4H-Cu, +1.5% strain along [112̄0], no Poisson relaxation by GFN1-xTB (tight binding) -> ΔE vs. the undeformed cell 1.029 meV per atom, σ_uniaxial (tensile > 0) 1.447 GPa
FePtNi₂ [Pmm2], +1.5% strain along [100], no Poisson relaxation by SevenNet-l3i5 (machine-learned potential) -> ΔE vs. the undeformed cell 2.256 meV per atom, σ_uniaxial (tensile > 0) 3.824 GPa
InGaS₂ [P6̄m2], +3% biaxial strain parallel to (0001) by optB88-vdW -> ΔE vs. the undeformed cell 13.20 meV per atom, direction-averaged in-plane stress σip (positive for tension) 2.644 GPa
CaC2-type BaO₂, -1.6% biaxial strain parallel to (100) by DFT (PBEsol) -> ΔE vs. the undeformed cell 4.096 meV per atom, direction-averaged in-plane stress σip (positive for tension) -2.343 GPa
Ni₆BSi₂ [P6̄2m], strained +2.25% in shear between [11̄00] and [112̄0] by SevenNet-l3i5 (machine-learned potential) -> ΔE vs. the undeformed cell 1.038 meV per atom, shear stress component 1.441 GPa
Hf8N5 [P-4m2], +3.6% uniaxial strain along [001] by DFT (r2SCAN) (remark: doubtful) -> ΔE vs. the undeformed cell 15.62 meV per atom
NbMoN2 [Pmm2], -3.6% biaxial strain in the (001) plane, other dimensions held by PET-OMat-S (machine-learned potential) -> ΔE vs. the undeformed cell 79.55 meV per atom, direction-averaged in-plane stress σip (positive for tension) -36.19 GPa
Sn₅SiGe₆ [P31m], (0001) in-plane biaxial strain of +2%, no out-of-plane cell relaxation by PET-OMat-S (machine-learned potential) -> ΔE vs. the undeformed cell 8.352 meV per atom, direction-averaged in-plane stress σip (positive for tension) 2.200 GPa
Y₅Si₃ [P6₃/mcm], uniaxially strained by -1% along [0001] by PET-OMAD-S (machine-learned potential) -> ΔE vs. the undeformed cell 0.708 meV per atom, σ_uniaxial (tensile > 0) -0.944 GPa
TiSiO4 [Cmmm], -1.5% biaxial strain in the (001) plane by rigid-ion Morse (force field) -> ΔE vs. the undeformed cell 6.187 meV per atom, direction-averaged in-plane stress σip (positive for tension) -7.265 GPa
Nb₂WCN₂ [P3m1], +1.6% strain along [0001], no Poisson relaxation by SevenNet-0 (machine-learned potential) -> ΔE vs. the undeformed cell 4.743 meV per atom, σ_uniaxial (tensile > 0) 8.560 GPa
Fe2CoNi [Pmmm], -1% uniaxial strain along [010] by DFT (LDA) (remark: doubtful) -> ΔE vs. the undeformed cell 0.594 meV per atom, σ_uniaxial (tensile > 0) -2.250 GPa